First-principles data

Q: What does PBEsol give for a neutral Li vacancy in AsLiN$_{4}$NaP (space group #82) (32-atom simulation cell)?
A: The total spin magnetic moment of the cell is 0.934 Bohr magnetons and the max. atomic spin moment m$_{s}$ is 0.078 Bohr magnetons.

Task: estimate the r²SCAN result for substitutional Ta on the Mo site in ordered W$_{0.5}$Mo$_{0.5}$O$_{3}$ (space group #99) (substituted fraction x = 1/4) (remark: doubtful).
Answer: total spin magnetic moment of the cell 0.109 Bohr magnetons and max. atomic spin moment m$_{s}$ 0.009 Bohr magnetons

Task: estimate the PBEsol result for neutral F in an interstitial position in ordered BaHf$_{0.5}$Zr$_{0.5}$O$_{3}$ (space group #123) (30-atom simulation cell).
Answer: total spin magnetic moment of the cell 1 Bohr magnetons and max. atomic spin moment m$_{s}$ 0.491 Bohr magnetons

Task: estimate the PBE result for a neutral Na vacancy in Na2Te (space group Fm-3m) (24-atom cell).
Answer: total spin magnetic moment of the cell 0.999 Bohr magnetons and max. atomic spin moment m$_{s}$ 0.105 Bohr magnetons

Task: estimate the PBE result for substitutional Zr on the Y site in Al$_{2}$LaO$_{6}$Y (space group #155) (substituted fraction x = 1/4).
Answer: total spin magnetic moment of the cell 0.995 Bohr magnetons

Task: estimate the PBEsol result for a neutral Mo vacancy in a sheet of molybdenum diselenide (MoSe$_{2}$) (-1% in-plane biaxial strain, 36-atom supercell).
Answer: total spin magnetic moment of the cell 2 Bohr magnetons and max. atomic spin moment m$_{s}$ 0.122 Bohr magnetons

Q: What does PBE give for a neutral Si vacancy (site 2 of 2) in α-silicon nitride (28-atom simulation cell)?
A: The total spin magnetic moment of the cell is 4 Bohr magnetons and the max. atomic spin moment m$_{s}$ is 0.612 Bohr magnetons.

Task: estimate the PBE result for neutral H in an interstitial position in ordered Hf$_{0.25}$Zr$_{0.5}$Ti$_{0.25}$O$_{2}$ (space group #6) (24-atom simulation cell).
Answer: total spin magnetic moment of the cell 1 Bohr magnetons

Q: What does PBEsol give for substitutional P on the Se site (7-fold site) in Na$_{6}$Se$_{4}$Zn (space group #186) (substituted fraction x = 1/16)?
A: The total spin magnetic moment of the cell is 1 Bohr magnetons and the max. atomic spin moment m$_{s}$ is 0.234 Bohr magnetons.

Task: estimate the r²SCAN result for Zr substituting for Ta in Na2TaNbO6 (space group R3) (1 in 4).
Answer: total spin magnetic moment of the cell 1 Bohr magnetons and max. atomic spin moment m$_{s}$ 0.106 Bohr magnetons

Task: estimate the PBE+D3(BJ) result for a neutral Cs self-interstitial in α-cesium chloride (space group #221) (32-atom simulation cell).
Answer: total spin magnetic moment of the cell 1 Bohr magnetons and max. atomic spin moment m$_{s}$ 0.455 Bohr magnetons

Task: estimate the PBEsol result for substitutional In on the W site in a sheet of SeTeW (substituted fraction x = 1/12) (remark: doubtful).
Answer: total spin magnetic moment of the cell 1 Bohr magnetons

Task: estimate the PBE result for a neutral In vacancy in ordered In$_{0.25}$Ga$_{0.25}$Al$_{0.5}$P (space group #111) (32-atom simulation cell) (remark: doubtful: the moment doesn't fit the electron count, so bands are partly filled on this k-mesh).
Answer: total spin magnetic moment of the cell 1.889 Bohr magnetons and max. atomic spin moment m$_{s}$ 0.173 Bohr magnetons

Q: What does PBEsol+D3(BJ) give for substitutional Zn on the Al site (site 3 of 4) in ordered AlTe$_{0.25}$Se$_{0.25}$S$_{0.5}$ (space group #156) (substituted fraction x = 1/16) (remark: doubtful: the moment doesn't fit the electron count, so bands are partly filled on this k-mesh)?
A: The total spin magnetic moment of the cell is 0.556 Bohr magnetons and the max. atomic spin moment m$_{s}$ is 0.076 Bohr magnetons.

Task: estimate the rev-vdW-DF2 result for a neutral N vacancy in boron nitride (BN) (space group #42) (24-atom simulation cell) (remark: doubtful: the moment doesn't fit the electron count, so bands are partly filled on this k-mesh).
Answer: total spin magnetic moment of the cell 0.725 Bohr magnetons and max. atomic spin moment m$_{s}$ 0.069 Bohr magnetons

Q: What does BLYP give for Ag substituting for Mg (site 1 of 3) in Mg7Ti (space group P-6m2) (1 in 21) (remark: doubtful)?
A: The total spin magnetic moment of the cell is 4.644 Bohr magnetons.

Task: estimate the PBE+D3(BJ) result for substitutional Fe on the Mo site in 2H-molybdenum disulfide (+2.4% (0001) epitaxial strain, dopant fraction 1/8).
Answer: total spin magnetic moment of the cell 2.006 Bohr magnetons and max. atomic spin moment m$_{s}$ 1.835 Bohr magnetons

Task: estimate the revPBE+D3(BJ) result for a neutral Si vacancy in Ge$_{2}$N$_{4}$Si (space group #11) (28-atom simulation cell).
Answer: total spin magnetic moment of the cell 4 Bohr magnetons and max. atomic spin moment m$_{s}$ 0.613 Bohr magnetons

Task: estimate the LDA result for Bi substituting for Te (site 1 of 2) in In3GaTe2Se2 (space group P3m1) (1 in 8) (remark: doubtful: the moment doesn't fit the electron count, so bands are partly filled on this k-mesh).
Answer: total spin magnetic moment of the cell 0.555 Bohr magnetons and max. atomic spin moment m$_{s}$ 0.104 Bohr magnetons

Task: estimate the PBE result for substitutional Pb on the Ga site in GaMgO$_{4}$Sc (space group #160) (substituted fraction x = 1/4) (remark: doubtful: the moment doesn't fit the electron count, so bands are partly filled on this k-mesh).
Answer: total spin magnetic moment of the cell 0.797 Bohr magnetons and max. atomic spin moment m$_{s}$ 0.360 Bohr magnetons

Task: estimate the LDA result for substitutional Si on the Ga site in Al$_{2}$GaO$_{6}$Sc (space group #146) (substituted fraction x = 1/4) (remark: doubtful).
Answer: total spin magnetic moment of the cell 0.000 Bohr magnetons and max. atomic spin moment m$_{s}$ 0.000 Bohr magnetons

Q: What does PBEsol give for a neutral Sb vacancy (site 1 of 2) in Al$_{7}$As$_{2}$P$_{3}$Sb$_{2}$ (space group #160) (56-atom simulation cell) (remark: doubtful)?
A: The total spin magnetic moment of the cell is 0.933 Bohr magnetons.

Task: estimate the PBE result for a neutral Al-on-P antisite (site 2 of 2) in Al6P2AsSb3 (space group Pmm2) (24-atom cell) (remark: doubtful: the moment doesn't fit the electron count, so bands are partly filled on this k-mesh).
Answer: total spin magnetic moment of the cell 0.733 Bohr magnetons and max. atomic spin moment m$_{s}$ 0.064 Bohr magnetons

Q: What does revPBE give for a neutral Zn vacancy in wurtzite zinc oxide (space group #186) (36-atom simulation cell) (remark: doubtful: the moment doesn't fit the electron count, so bands are partly filled on this k-mesh)?
A: The total spin magnetic moment of the cell is 1.843 Bohr magnetons and the max. atomic spin moment m$_{s}$ is 0.256 Bohr magnetons.

Task: estimate the PBE result for Se substituting for Br in RbSn2AsBr2 (space group P-6m2) (1 in 8) (remark: doubtful: the moment doesn't fit the electron count, so bands are partly filled on this k-mesh).
Answer: total spin magnetic moment of the cell 0.745 Bohr magnetons and max. atomic spin moment m$_{s}$ 0.145 Bohr magnetons

Q: What does PBEsol give for Ag substituting for Sr in rock-salt SrO (space group Fm-3m) (25% Ag) (remark: doubtful)?
A: The total spin magnetic moment of the cell is 0.168 Bohr magnetons and the max. atomic spin moment m$_{s}$ is 0.049 Bohr magnetons.

Task: estimate the HSE06@PBE result for substitutional Si on the Bi site in BiBr$_{6}$Sb (space group #146) (substituted fraction x = 1/4) (remark: doubtful).
Answer: total spin magnetic moment of the cell 1 Bohr magnetons

Q: What does PBEsol give for In substituting for Si (site 1 of 2) in HfSnSi2O8 (space group I-4m2) (25% In)?
A: The total spin magnetic moment of the cell is 0.962 Bohr magnetons and the max. atomic spin moment m$_{s}$ is 0.099 Bohr magnetons.

Q: What does PBEsol give for substitutional P on the S site (3-fold site) in B$_{2}$MgS$_{6}$Sr$_{2}$ (space group #12) (substituted fraction x = 1/18)?
A: The total spin magnetic moment of the cell is 1 Bohr magnetons and the max. atomic spin moment m$_{s}$ is 0.166 Bohr magnetons.

Task: estimate the PBE+rVV10L result for substitutional N on the O site (next to 3 In and 1 Mg) in GaInMgO$_{4}$ (space group #160) (25% N doping).
Answer: total spin magnetic moment of the cell 1 Bohr magnetons and max. atomic spin moment m$_{s}$ 0.610 Bohr magnetons

Task: estimate the PBE result for substitutional N on the O site (site 1 of 3) in GeMgO$_{4}$Zn (space group #12) (4.17% N doping).
Answer: total spin magnetic moment of the cell 0.999 Bohr magnetons and max. atomic spin moment m$_{s}$ 0.383 Bohr magnetons

Task: estimate the PBEsol result for Sb substituting for Zr in Cs2ZrI6 (space group Fm-3m) (1 in 4) (remark: doubtful: the moment doesn't fit the electron count, so bands are partly filled on this k-mesh).
Answer: total spin magnetic moment of the cell 0.502 Bohr magnetons and max. atomic spin moment m$_{s}$ 0.061 Bohr magnetons